Calculated properties

rhodium aluminide (RhAl) in No. 221, isolated 0.42 nm thick (110) slab, 2 atomic layers, 300 K, current along [1-10] | RPBE on rescaled r2SCAN geometries (remark: not checked against measurements) | ballistic conductance per unit width G/W: 5.44 G₀/nm | G_ballistic/A: 0.987 ×10¹⁵ S/m² | conductance per unit cross section relative to bulk in the ballistic limit: 2.35 | conductivity normalised by its bulk value at the same constant τ: 1.83